Compound & Space group & Method & Absorption cross section per unit volume of a small sphere in water from 400 to 700 nm [μm²/μm³] & Absorption cross section per unit volume of a small sphere in water from 700 to 1350 nm [μm²/μm³] \\
\hline
tetragonal Ru$_{2}$TiGa & P4/mmm & DFT-r2SCAN & 7.1 & 5.9 \\
orthorhombic Ta$_{3}$Nb$_{2}$W$_{3}$ & Immm & DFT-r2SCAN & 12 & 5.0 \\
Sr4MgZn & P4/mmm & DFT-r2SCAN & 51 & 6.8 \\
orthorhombic Ta$_{3}$AlN & Cmcm & DFT-r2SCAN & 13 & 5.0 \\
monoclinic Ca$_{3}$Ni$_{4}$Zn$_{2}$ & C2/m & DFT-r2SCAN & 20 & 6.2 \\
Y4Ag2AuAl & R-3m & DFT-r2SCAN & 22 & 8.8 \\
hexagonal NbIrZn & P-62m & DFT-r2SCAN & 10 & 4.0 \\
monoclinic Ag$_{5}$Zn$_{2}$Al$_{4}$ & C2/m & DFT-r2SCAN & 9.8 & 3.6 \\
orthorhombic Pb$_{2}$CdPtO$_{6}$ & Cmmm & DFT-r2SCAN & 13 & 7.5 \\
monoclinic Ti$_{3}$Ni$_{2}$Si$_{4}$ & C2/m & DFT-r2SCAN & 14 & 5.3 \\
monoclinic Sr$_{5}$In$_{4}$ & C2/m & DFT-r2SCAN & 31 & 7.5 \\
orthorhombic Zr$_{5}$Ru$_{6}$Ga & Immm & DFT-r2SCAN & 8.4 & 3.6 \\